DFT results

| crystal | symmetry | method | result |
|---|---|---|---|
| Sc5TiAl3 | P63/mcm | DFT-r2SCAN | Vzz at the Ti nucleus -2.36 ×10²¹ V/m²; EFG asymmetry parameter η at the Ti site 0.05; Ti quadrupolar coupling constant CQ (absolute value) 14.1 MHz; frequency of the uppermost Ti NQR line 3.02 MHz; Vzz at the Al nucleus -0.90 ×10²¹ V/m²; EFG asymmetry parameter η at the Al site 0.68 |
| C18H14MnN8O4 | P-1 | r2SCAN+rVV10 | Vzz at the Mn nucleus 0.40 ×10²¹ V/m²; EFG asymmetry parameter η at the Mn site 0.95; Mn quadrupolar coupling constant CQ (absolute value) 3.23 MHz; frequency of the uppermost Mn NQR line 0.861 MHz |
| Ti2NiPd | Pmm2, No. 25 | DFT-r2SCAN | Vzz at the Ni nucleus -1.14 ×10²¹ V/m²; EFG asymmetry parameter η at the Ni site 0.18; Ni quadrupolar coupling constant CQ (absolute value) 4.47 MHz; frequency of the uppermost Ni NQR line 2.25 MHz; Vzz at the Pd nucleus -1.23 ×10²¹ V/m²; EFG asymmetry parameter η at the Pd site 0.46 |
| Sr3SnCl8 | I4/mmm, No. 139 | r2SCAN+rVV10 | Vzz at the Sn nucleus 0.062 ×10²¹ V/m²; EFG asymmetry parameter η at the Sn site 0.00; Vzz at the Cl nucleus 2.54 ×10²¹ V/m²; EFG asymmetry parameter η at the Cl site 0.03; Cl quadrupolar coupling constant CQ (absolute value) 5.01 MHz; frequency of the uppermost Cl NQR line 2.51 MHz |
| Eu2TeI2 | R-3m | r2SCAN+rVV10 | Vzz at the I nucleus -1.03 ×10²¹ V/m²; EFG asymmetry parameter η at the I site 0.00; I quadrupolar coupling constant CQ (absolute value) 17.2 MHz; frequency of the uppermost I NQR line 5.17 MHz |
| HfTaCu2Ge4 | P4mm, No. 99 | DFT-r2SCAN | Vzz at the Hf nucleus 1.90 ×10²¹ V/m²; EFG asymmetry parameter η at the Hf site 0.00; Hf quadrupolar coupling constant CQ (absolute value) 155 MHz; frequency of the uppermost Hf NQR line 33.1 MHz; Vzz at the Ta nucleus -8.83 ×10²¹ V/m²; EFG asymmetry parameter η at the Ta site 0.00 |
| Y2S3 (yttrium(III) sulfide) | R-3c, No. 167 | r2SCAN+rVV10 | Vzz at the Y nucleus 1.03 ×10²¹ V/m²; EFG asymmetry parameter η at the Y site 0.00; Vzz at the S nucleus -1.99 ×10²¹ V/m²; EFG asymmetry parameter η at the S site 0.13; S quadrupolar coupling constant CQ (absolute value) 3.35 MHz; frequency of the uppermost S NQR line 1.68 MHz |
| CaScMg | P4/nmm, No. 129 | DFT-r2SCAN | Vzz at the Ca nucleus -1.09 ×10²¹ V/m²; EFG asymmetry parameter η at the Ca site 0.00; Ca quadrupolar coupling constant CQ (absolute value) 1.07 MHz; frequency of the uppermost Ca NQR line 0.229 MHz; Vzz at the Sc nucleus 1.76 ×10²¹ V/m²; EFG asymmetry parameter η at the Sc site 0.00 |
| Ni3Al (trinickel aluminide) | Pmmn, No. 59 | DFT-r2SCAN | Vzz at the Al nucleus -0.21 ×10²¹ V/m²; EFG asymmetry parameter η at the Al site 0.41; Al quadrupolar coupling constant CQ (absolute value) 0.739 MHz; frequency of the uppermost Al NQR line 0.215 MHz |
| C24H32Cl4N8O2Pt | P-1, No. 2 | r2SCAN+rVV10 | Vzz at the O nucleus 17.5 ×10²¹ V/m²; EFG asymmetry parameter η at the O site 0.59; O quadrupolar coupling constant CQ (absolute value) 10.8 MHz; frequency of the uppermost O NQR line 3.07 MHz |
| Sr3Rh2Cu | R-3c | DFT-r2SCAN | Vzz at the Sr nucleus 5.51 ×10²¹ V/m²; EFG asymmetry parameter η at the Sr site 0.10; Sr quadrupolar coupling constant CQ (absolute value) 40.7 MHz; frequency of the uppermost Sr NQR line 6.77 MHz; Vzz at the Rh nucleus -2.12 ×10²¹ V/m²; EFG asymmetry parameter η at the Rh site 0.00 |
| PbBiCu4FeS6 | Pmc21 | DFT-r2SCAN | Vzz at the Pb nucleus 5.35 ×10²¹ V/m²; EFG asymmetry parameter η at the Pb site 0.16; Vzz at the Bi nucleus -22.9 ×10²¹ V/m²; EFG asymmetry parameter η at the Bi site 0.14; Bi quadrupolar coupling constant CQ (absolute value) 234 MHz; frequency of the uppermost Bi NQR line 38.9 MHz |
| Sc2WRu3 | P-3m1, No. 164 | DFT-r2SCAN | Vzz at the Sc nucleus -0.24 ×10²¹ V/m²; EFG asymmetry parameter η at the Sc site 0.00; Sc quadrupolar coupling constant CQ (absolute value) 1.28 MHz; frequency of the uppermost Sc NQR line 0.273 MHz; Vzz at the W nucleus 1.04 ×10²¹ V/m²; EFG asymmetry parameter η at the W site 0.00 |
| K2CdTl3 | Cm, No. 8 | DFT-r2SCAN | Vzz at the Cd nucleus 4.84 ×10²¹ V/m²; EFG asymmetry parameter η at the Cd site 0.01 |
| Dy2ReB6 | Pbam, No. 55 | DFT-r2SCAN | Vzz at the Re nucleus 10.5 ×10²¹ V/m²; EFG asymmetry parameter η at the Re site 0.30; Re quadrupolar coupling constant CQ (absolute value) 495 MHz; frequency of the uppermost Re NQR line 146 MHz |
| Ta2MnCoIr2Zn2 | P-4m2, No. 115 | DFT-r2SCAN | Vzz at the Ta nucleus -3.51 ×10²¹ V/m²; EFG asymmetry parameter η at the Ta site 0.67; Ta quadrupolar coupling constant CQ (absolute value) 269 MHz; frequency of the uppermost Ta NQR line 54.9 MHz; Vzz at the Mn nucleus 0.75 ×10²¹ V/m²; EFG asymmetry parameter η at the Mn site 0.00 |